{"compound": "FeS2O8", "space_group": "No. 12", "method": "r2SCAN+U+rVV10", "S–O nearest-neighbor distance [Å]": 1.46, "Fe–O nearest-neighbor distance [Å]": 1.97}